First-principles data

CHGNet 0.3.0 (machine-learned potential) gives the (001) cubic neptunium dodecaboride surface (Fm-3m, cubic) (film thickness 11.1 Å) a surface energy of 2.16 J/m2.
optPBE-vdW gives tetragonal CuCo2Zr3 (P4/mmm, tetragonal) a mean density of states in a window of roughly ±0.2 eV centred on EF of 1.036 states/eV per atom.